Calculated properties

non-polar orthorhombic (Pbcn) Hf0.5Zr0.5O2 with Se on 1.56% of the anion sites, stress-free, one quasi-random Hf16Zr16O63Se cell by DFT (PBEsol) (remark: not checked against measurements) → min(apc, bpc, cpc) 4.982 angstrom, intermediate-length cell edge in the pseudocubic setting 5.206 angstrom, maximum pseudocubic lattice parameter 5.682 angstrom
wurtzite AlN (space group P63mc, #186), hydrogen–titanium complex (H_i–Ti_Al), charge -1, spin 1/2, about Cs symmetry, nucleus: Al with 4 N at 1.85 to 1.91 Å, 3.25 Å from the atom with the most spin, mean of 2 alike by PBEsol on HSE06 geometries → e²qQ/h of ²⁷Al -3.21 MHz, local spin population from Voronoi analysis 0.005 electrons
HfZrO4 (space group Pc, #7), nitrogen interstitial, net spin 0 μB at charge -1 and 1 μB at charge -2 by DD-r²SCAN (remark: one charge is never the lowest (negative U); from an extrapolated curve; such values missed their lab check) → relaxation energy in charge state -2, from the equilibrium geometry of charge state -1 3.14 eV, S (q = -2, from the q = -1 geometry) 67
substrate-free Hf0.5Zr0.5O2 film with a thickness of 6 cation layers, cut parallel to the (100) plane of the polar Pca21 crystal, polar axis c, Hf and Zr in alternate planes, 1×2 cell, bare, doped with 1 Ce for Hf per 51 Å² cell, dopants in the middle layers by one-shot HSE06 on r²SCAN+rVV10 orbitals and geometries (remark: not checked against measurements; the k-mesh can miss a band edge) → vacuum level minus VBM at the face whose vacuum level was higher before doping 8.36 eV, ionisation energy at the face with the lower vacuum level before doping 8.11 eV, EA, face with the higher undoped vacuum level 3.83 eV, EA on the side with the lower vacuum level before dopant incorporation 3.59 eV, theoretical band gap (counting any surface states) 4.52 eV
the gas-phase dissociative ionization e⁻ + Mg(EtCp)(OH) → Mg(OH) + EtCp⁺ + 2 e⁻ by B2GP-PLYP-D3(BJ)//ωB97X-D3(BJ) (remark: not checked against measurements; a ground state's spin is unsure) → reaction threshold energy from thermochemistry at 0 K 11.26 eV
CH2CH(CH2)NH2 on Al-terminated NiAl(100) by r²SCAN+rVV10//rev-vdW-DF2 (remark: the same calculation in rev-vdW-DF2 missed its lab check) → formation energy referenced to gas-phase CH4, NH3 and H2 0.59 eV
wurtzite ZnO (space group P63mc, #186), phosphorus on the oxygen site, net spin 0 μB at charge +3 and 1 μB at charge +2, in a metastable form at charge +3 by HISS (remark: the same atoms are lower as another defect; it has rearranged away from the named sites; one charge is never the lowest (negative U); this method missed its lab check) → (+3/+2) defect level above the top of the valence band 2.48 eV, (+3/+2) defect level below the bottom of the conduction band 0.98 eV
InGaZnO4 in the amorphous phase, In atom (neighbours O at 2.12, 2.12, 2.14 and 2.16 Å; H at 1.80 Å; nearest metal Zn at 2.98 Å; 1.8 Å from the defect) at interstitial H (charge -1; as H on metal; nearest metals In at 1.8 Å, In at 2.2 Å, Zn at 2.4 Å, Ga at 3.1 Å and Ga at 3.3 Å) by r²SCAN ΔSCF (remark: not checked against measurements; a learned potential made the glass; usually not the lowest form at this charge; includes a lasting rearrangement of the glass; without the cell's charged background, about 0.2 eV higher per unit of positive charge) → In 3d binding energy relative to the average for indium in the defect-free film 0.06 eV